Simulation summary

compound & space group & system & method & result \\
\hline
AuAlO$_{2}$ & P6$_{3}$/mmc, no. 194 & temperature: 300, mass of: Au, mass: 23.0 & Boltzmann equation in PET-MAD, on a structure that the potential relaxed and DFT didn't, with Au's mass set to 23 & MLIP-BTE ⟨κ$_{l}$⟩ at 300 K with one element assigned a different mass 47.40 W/mK; maximum directional κ$_{lat}$ at T = 300 K from the phonon BTE with an ML potential and an artificial mass for one element 51.45 W/mK; Boltzmann-transport lattice thermal conductivity κ$_{l}$ along the poorest-conducting direction at 300 K from a machine-learned force field after mass substitution on one element 39.30 W/mK; lattice thermal conductivity anisotropy ratio κ$_{max}$/κ$_{min}$ at 300 K (BTE, machine-learned potential, one element's mass changed) 1.31; isotopically pure κ$_{lat}$ at 300 K (orientational average, phonon BTE, machine-learned force field, mass substitution on one element) 47.45 W/mK; average phonon linewidth-to-frequency ratio at 300 K from the Boltzmann transport equation using a machine-learned potential with the mass of one element altered 0.71 % \\
LiZr$_{2}$Rh$_{2}$CuSn$_{2}$ & R3m, no. 160 & temperature: 300, mass of: Cu, mass: 6.9 & Boltzmann equation in PET-MAD, on a structure that the potential relaxed and DFT didn't, with Cu's mass set to 6.9 & MLIP-BTE ⟨κ$_{l}$⟩ at 300 K with one element assigned a different mass 2.63 W/mK; maximum directional κ$_{lat}$ at T = 300 K from the phonon BTE with an ML potential and an artificial mass for one element 2.66 W/mK; Boltzmann-transport lattice thermal conductivity κ$_{l}$ along the poorest-conducting direction at 300 K from a machine-learned force field after mass substitution on one element 2.57 W/mK; lattice thermal conductivity anisotropy ratio κ$_{max}$/κ$_{min}$ at 300 K (BTE, machine-learned potential, one element's mass changed) 1.04; isotopically pure κ$_{lat}$ at 300 K (orientational average, phonon BTE, machine-learned force field, mass substitution on one element) 2.65 W/mK; average phonon linewidth-to-frequency ratio at 300 K from the Boltzmann transport equation using a machine-learned potential with the mass of one element altered 2.75 % \\
yttrium oxytelluride & I4/mmm, no. 139 & temperature: 300, grain: 20, mass of: O, mass: 32.0 & Boltzmann equation in PET-MAD, on a structure that the potential relaxed and DFT didn't, with O's mass set to 32 & MLIP-BTE ⟨κ$_{l}$⟩ at 300 K with one element assigned a different mass 11.57 W/mK; maximum directional κ$_{lat}$ at T = 300 K from the phonon BTE with an ML potential and an artificial mass for one element 14.89 W/mK; Boltzmann-transport lattice thermal conductivity κ$_{l}$ along the poorest-conducting direction at 300 K from a machine-learned force field after mass substitution on one element 4.93 W/mK; lattice thermal conductivity anisotropy ratio κ$_{max}$/κ$_{min}$ at 300 K (BTE, machine-learned potential, one element's mass changed) 3.02; isotopically pure κ$_{lat}$ at 300 K (orientational average, phonon BTE, machine-learned force field, mass substitution on one element) 11.76 W/mK; average phonon linewidth-to-frequency ratio at 300 K from the Boltzmann transport equation using a machine-learned potential with the mass of one element altered 0.98 % \\
HfSn$_{7}$O$_{16}$ & P2$_{1}$/c, no. 14 & temperature: 300, mass of: Hf, mass: 140.1 & Boltzmann equation in PET-OMat, on a structure that the potential relaxed and DFT didn't, with Hf's mass set to 140.1 & MLIP-BTE ⟨κ$_{l}$⟩ at 300 K with one element assigned a different mass 19.56 W/mK; isotopically pure κ$_{lat}$ at 300 K (orientational average, phonon BTE, machine-learned force field, mass substitution on one element) 20.25 W/mK; average phonon linewidth-to-frequency ratio at 300 K from the Boltzmann transport equation using a machine-learned potential with the mass of one element altered 0.89 %; four-phonon scattering fraction for heat-carrying phonons at 300 K (BTE, MLIP, one element's mass changed) 4.5 %; phonon MFP at 50% κ$_{L}$ accumulation at 300 K from the MLIP-based BTE with the atomic mass of one element modified 58.0 nm \\
CuVO2 & R-3m & temperature: 300, mass of: Cu, mass: 197.0 & Boltzmann equation in PET-OMat, on a structure that the potential relaxed and DFT didn't, with Cu's mass set to 197 & MLIP-BTE ⟨κ$_{l}$⟩ at 300 K with one element assigned a different mass 16.81 W/mK; maximum directional κ$_{lat}$ at T = 300 K from the phonon BTE with an ML potential and an artificial mass for one element 20.93 W/mK; Boltzmann-transport lattice thermal conductivity κ$_{l}$ along the poorest-conducting direction at 300 K from a machine-learned force field after mass substitution on one element 14.75 W/mK; lattice thermal conductivity anisotropy ratio κ$_{max}$/κ$_{min}$ at 300 K (BTE, machine-learned potential, one element's mass changed) 1.42; isotopically pure κ$_{lat}$ at 300 K (orientational average, phonon BTE, machine-learned force field, mass substitution on one element) 17.25 W/mK; average phonon linewidth-to-frequency ratio at 300 K from the Boltzmann transport equation using a machine-learned potential with the mass of one element altered 5.06 % \\
KBeP & Pnma, no. 62 & temperature: 300, mass of: K, mass: 132.9 & Boltzmann equation in PET-MAD, on a structure that the potential relaxed and DFT didn't, with K's mass set to 132.9 & MLIP-BTE ⟨κ$_{l}$⟩ at 300 K with one element assigned a different mass 3.61 W/mK; maximum directional κ$_{lat}$ at T = 300 K from the phonon BTE with an ML potential and an artificial mass for one element 9.23 W/mK; Boltzmann-transport lattice thermal conductivity κ$_{l}$ along the poorest-conducting direction at 300 K from a machine-learned force field after mass substitution on one element 0.77 W/mK; lattice thermal conductivity anisotropy ratio κ$_{max}$/κ$_{min}$ at 300 K (BTE, machine-learned potential, one element's mass changed) 11.97; isotopically pure κ$_{lat}$ at 300 K (orientational average, phonon BTE, machine-learned force field, mass substitution on one element) 3.61 W/mK; average phonon linewidth-to-frequency ratio at 300 K from the Boltzmann transport equation using a machine-learned potential with the mass of one element altered 3.80 % \\
MgZnSeS & P3m1, no. 156 & temperature: 300, mass of: Mg, mass: 54.9 & Boltzmann equation in PET-MAD, on a structure that the potential relaxed and DFT didn't, with Mg's mass set to 54.9 & MLIP-BTE ⟨κ$_{l}$⟩ at 300 K with one element assigned a different mass 15.22 W/mK; maximum directional κ$_{lat}$ at T = 300 K from the phonon BTE with an ML potential and an artificial mass for one element 17.60 W/mK; Boltzmann-transport lattice thermal conductivity κ$_{l}$ along the poorest-conducting direction at 300 K from a machine-learned force field after mass substitution on one element 10.45 W/mK; lattice thermal conductivity anisotropy ratio κ$_{max}$/κ$_{min}$ at 300 K (BTE, machine-learned potential, one element's mass changed) 1.68; isotopically pure κ$_{lat}$ at 300 K (orientational average, phonon BTE, machine-learned force field, mass substitution on one element) 16.04 W/mK; average phonon linewidth-to-frequency ratio at 300 K from the Boltzmann transport equation using a machine-learned potential with the mass of one element altered 1.07 % \\
Cd$_{2}$Sn$_{3}$O$_{8}$ & C2/m, no. 12 & temperature: 300, mass of: Cd, mass: 300.0 & Boltzmann equation in PET-MAD, on a structure that the potential relaxed and DFT didn't, with Cd's mass set to 300 & MLIP-BTE ⟨κ$_{l}$⟩ at 300 K with one element assigned a different mass 5.67 W/mK; maximum directional κ$_{lat}$ at T = 300 K from the phonon BTE with an ML potential and an artificial mass for one element 7.41 W/mK; Boltzmann-transport lattice thermal conductivity κ$_{l}$ along the poorest-conducting direction at 300 K from a machine-learned force field after mass substitution on one element 3.92 W/mK; lattice thermal conductivity anisotropy ratio κ$_{max}$/κ$_{min}$ at 300 K (BTE, machine-learned potential, one element's mass changed) 1.89; isotopically pure κ$_{lat}$ at 300 K (orientational average, phonon BTE, machine-learned force field, mass substitution on one element) 5.82 W/mK; average phonon linewidth-to-frequency ratio at 300 K from the Boltzmann transport equation using a machine-learned potential with the mass of one element altered 1.63 % \\
cadmium diarsenide & Pna2$_{1}$, no. 33 & temperature: 300, mass of: Cd, mass: 200.6 & Boltzmann equation in PET-MAD, on a structure that the potential relaxed and DFT didn't, with Cd's mass set to 200.6 & MLIP-BTE ⟨κ$_{l}$⟩ at 300 K with one element assigned a different mass 3.10 W/mK; maximum directional κ$_{lat}$ at T = 300 K from the phonon BTE with an ML potential and an artificial mass for one element 3.42 W/mK; Boltzmann-transport lattice thermal conductivity κ$_{l}$ along the poorest-conducting direction at 300 K from a machine-learned force field after mass substitution on one element 2.82 W/mK; lattice thermal conductivity anisotropy ratio κ$_{max}$/κ$_{min}$ at 300 K (BTE, machine-learned potential, one element's mass changed) 1.21; isotopically pure κ$_{lat}$ at 300 K (orientational average, phonon BTE, machine-learned force field, mass substitution on one element) 3.14 W/mK; average phonon linewidth-to-frequency ratio at 300 K from the Boltzmann transport equation using a machine-learned potential with the mass of one element altered 1.57 % \\
Mg$_{2}$SeS & R-3m, no. 166 & temperature: 300, mass of: Se, mass: 32.1 & Boltzmann equation in PET-MAD, on a structure that the potential relaxed and DFT didn't, with Se's mass set to 32.1 & MLIP-BTE ⟨κ$_{l}$⟩ at 300 K with one element assigned a different mass 7.90 W/mK; maximum directional κ$_{lat}$ at T = 300 K from the phonon BTE with an ML potential and an artificial mass for one element 8.72 W/mK; Boltzmann-transport lattice thermal conductivity κ$_{l}$ along the poorest-conducting direction at 300 K from a machine-learned force field after mass substitution on one element 7.48 W/mK; lattice thermal conductivity anisotropy ratio κ$_{max}$/κ$_{min}$ at 300 K (BTE, machine-learned potential, one element's mass changed) 1.16; isotopically pure κ$_{lat}$ at 300 K (orientational average, phonon BTE, machine-learned force field, mass substitution on one element) 8.16 W/mK; average phonon linewidth-to-frequency ratio at 300 K from the Boltzmann transport equation using a machine-learned potential with the mass of one element altered 1.89 % \\
TlCuTe2 & P-4m2 & temperature: 300, mass of: Tl, mass: 114.8 & Boltzmann equation in PET-MAD, on a structure that the potential relaxed and DFT didn't, with Tl's mass set to 114.8 & MLIP-BTE ⟨κ$_{l}$⟩ at 300 K with one element assigned a different mass 6.95 W/mK; maximum directional κ$_{lat}$ at T = 300 K from the phonon BTE with an ML potential and an artificial mass for one element 7.57 W/mK; Boltzmann-transport lattice thermal conductivity κ$_{l}$ along the poorest-conducting direction at 300 K from a machine-learned force field after mass substitution on one element 5.69 W/mK; lattice thermal conductivity anisotropy ratio κ$_{max}$/κ$_{min}$ at 300 K (BTE, machine-learned potential, one element's mass changed) 1.33; isotopically pure κ$_{lat}$ at 300 K (orientational average, phonon BTE, machine-learned force field, mass substitution on one element) 7.04 W/mK; average phonon linewidth-to-frequency ratio at 300 K from the Boltzmann transport equation using a machine-learned potential with the mass of one element altered 1.45 % \\
Li$_{3}$Y$_{3}$Mo$_{2}$O$_{12}$ & Ia-3d, no. 230 & temperature: 300, mass of: Y, mass: 175.0 & Boltzmann equation in PET-MAD, on a structure that the potential relaxed and DFT didn't, with Y's mass set to 175 & MLIP-BTE ⟨κ$_{l}$⟩ at 300 K with one element assigned a different mass 2.97 W/mK; maximum directional κ$_{lat}$ at T = 300 K from the phonon BTE with an ML potential and an artificial mass for one element 2.97 W/mK; Boltzmann-transport lattice thermal conductivity κ$_{l}$ along the poorest-conducting direction at 300 K from a machine-learned force field after mass substitution on one element 2.97 W/mK; lattice thermal conductivity anisotropy ratio κ$_{max}$/κ$_{min}$ at 300 K (BTE, machine-learned potential, one element's mass changed) 1.00; isotopically pure κ$_{lat}$ at 300 K (orientational average, phonon BTE, machine-learned force field, mass substitution on one element) 2.98 W/mK; average phonon linewidth-to-frequency ratio at 300 K from the Boltzmann transport equation using a machine-learned potential with the mass of one element altered 4.33 % \\
Ag2Pb2Hg2O5 & Pnna & temperature: 300, mass of: Hg, mass: 107.9 & Boltzmann equation in PET-MAD, on a structure that the potential relaxed and DFT didn't, with Hg's mass set to 107.9 & MLIP-BTE ⟨κ$_{l}$⟩ at 300 K with one element assigned a different mass 0.96 W/mK; maximum directional κ$_{lat}$ at T = 300 K from the phonon BTE with an ML potential and an artificial mass for one element 1.17 W/mK; Boltzmann-transport lattice thermal conductivity κ$_{l}$ along the poorest-conducting direction at 300 K from a machine-learned force field after mass substitution on one element 0.57 W/mK; lattice thermal conductivity anisotropy ratio κ$_{max}$/κ$_{min}$ at 300 K (BTE, machine-learned potential, one element's mass changed) 2.06; isotopically pure κ$_{lat}$ at 300 K (orientational average, phonon BTE, machine-learned force field, mass substitution on one element) 0.96 W/mK; average phonon linewidth-to-frequency ratio at 300 K from the Boltzmann transport equation using a machine-learned potential with the mass of one element altered 3.79 % \\
RbAuAl$_{2}$Te$_{4}$ & C2/c, no. 15 & temperature: 300, mass of: Rb, mass: 39.1 & Boltzmann equation in PET-MAD, on a structure that the potential relaxed and DFT didn't, with Rb's mass set to 39.1 & MLIP-BTE ⟨κ$_{l}$⟩ at 300 K with one element assigned a different mass 0.26 W/mK; maximum directional κ$_{lat}$ at T = 300 K from the phonon BTE with an ML potential and an artificial mass for one element 0.32 W/mK; Boltzmann-transport lattice thermal conductivity κ$_{l}$ along the poorest-conducting direction at 300 K from a machine-learned force field after mass substitution on one element 0.22 W/mK; lattice thermal conductivity anisotropy ratio κ$_{max}$/κ$_{min}$ at 300 K (BTE, machine-learned potential, one element's mass changed) 1.44; isotopically pure κ$_{lat}$ at 300 K (orientational average, phonon BTE, machine-learned force field, mass substitution on one element) 0.26 W/mK; average phonon linewidth-to-frequency ratio at 300 K from the Boltzmann transport equation using a machine-learned potential with the mass of one element altered 4.17 % \\